{"compound": "NbGeO4", "space_group": "Cmmm", "system": "-1% biaxial strain parallel to (001)", "method": "DFT-HSE06", "calculated band gap [eV]": 0.00}
{"compound": "Na2NbVS4", "space_group": "P-6m2", "method": "r2SCAN0", "calculated band gap [eV]": 1.36}
{"compound": "TlMoO4", "space_group": "Cmmm", "method": "DFT-r2SCAN", "calculated band gap [eV]": 0.00}
{"compound": "CdCa2Ba", "space_group": "Cmcm", "method": "DFT-HSE06", "calculated band gap [eV]": 0.00}
{"compound": "Mo6NbTi", "space_group": "P4/mmm", "system": "+3% shear, axes [110] and [001]", "method": "DFT-r2SCAN", "calculated band gap [eV]": 0.00}
{"compound": "Y2Sr2O5", "space_group": "P4/mmm", "method": "DFT-HSE06", "calculated band gap [eV]": 3.52}
{"compound": "NiCo2SrF8", "space_group": "P2/m", "method": "HISS", "remark": "not the ground state", "calculated band gap [eV]": 6.25}
{"compound": "zinc metasilicate (ZnSiO3)", "space_group": "R32", "system": "-1.5% biaxial strain parallel to (0001)", "method": "DFT-r2SCAN", "calculated band gap [eV]": 4.21}
{"compound": "Re2Sc2BC2", "space_group": "P1", "method": "DFT-HSE06", "calculated band gap [eV]": 0.00}
{"compound": "Sn2Cu2Ca", "space_group": "Cmcm", "method": "DFT (LDA)", "calculated band gap [eV]": 0.00}
{"compound": "BaSrCu2O8", "space_group": "P1", "method": "MN15", "calculated band gap [eV]": 4.09}
{"compound": "Mo2TiS8", "space_group": "P-3m1", "system": "at 2 GPa", "method": "B1WC", "calculated band gap [eV]": 0.68}
{"compound": "Sr2Hf2ZrO8", "space_group": "C2/m", "system": "on the lattice of Ba2Hf2ZrO8", "method": "evGW0@PBEsol", "calculated band gap [eV]": 6.05}
{"compound": "sodium pyrosilicate (Na6Si2O7)", "space_group": "P2/c", "system": "+1% biaxial strain parallel to (001)", "method": "DFT-HSE06", "calculated band gap [eV]": 5.01}
{"compound": "GeSe3", "space_group": "P2_1/m", "system": "+1.6% biaxial strain parallel to (001)", "measured": "GeSe3 (amorphous): optical gap = 2.12 eV (film, evaporated, annealed at 250 C, Tauc plot)", "method": "HSEsol", "calculated band gap [eV]": 0.23}
{"compound": "Cu2ScAlSe4", "space_group": "Aem2", "method": "AM05", "calculated band gap [eV]": 0.37}